When Cl trapped at a vacancy of Ta in TaN (space group P-62m) (the lowest of the inequivalent Ta sites, Cl next to 1 Ta and 6 N) is calculated with RPBE on rescaled r2SCAN geometries (remark: not checked against measurements; the small cell strains the interstitial, raising its energy; includes the vacancy's move to another kind of site), the E$_{b}$ of interstitial Cl to the vacancy (no ZPE, E$_{b}$ > 0 for attraction) is 3.35 eV and the Cl–vacancy binding energy (relative to interstitial Cl, positive for attraction, with r2SCAN ZPE correction) is 3.37 eV.
We ran r2SCAN+rVV10 on rescaled r2SCAN geometries on Cl bound to the N vacancy in ZrN (zirconium nitride) (space group Fm$\bar{3}$m, #225) (Cl next to 6 Zr and 12 N) (remark: not checked against measurements; the small cell strains the interstitial, raising its energy) and found that its E$_{b}$ of interstitial Cl to the vacancy (no ZPE, E$_{b}$ > 0 for attraction) is 5.63 eV and its Cl–vacancy binding energy (relative to interstitial Cl, positive for attraction, with r2SCAN ZPE correction) is 5.63 eV.
We ran PBEsol on rescaled r2SCAN geometries on Cl bound to a monovacancy in Ru (ruthenium) (space group P6$_{3}$/mmc, #194) (Cl next to 9 Ru) (remark: not checked against measurements; the small cell strains the interstitial, raising its energy) and found that its E$_{b}$ of interstitial Cl to the vacancy (no ZPE, E$_{b}$ > 0 for attraction) is 6.23 eV and its Cl–vacancy binding energy (relative to interstitial Cl, positive for attraction, with r2SCAN ZPE correction) is 6.27 eV.
When Cl bound to the Al vacancy in RhAl (rhodium aluminide) (space group Pm$\bar{3}$m, #221) (Cl next to 8 Rh and 6 Al) is calculated with PBEsol on rescaled r2SCAN geometries (remark: not checked against measurements; the small cell strains the interstitial, raising its energy), the E$_{b}$ of interstitial Cl to the vacancy (no ZPE, E$_{b}$ > 0 for attraction) is 4.53 eV and the Cl–vacancy binding energy (relative to interstitial Cl, positive for attraction, with r2SCAN ZPE correction) is 4.57 eV.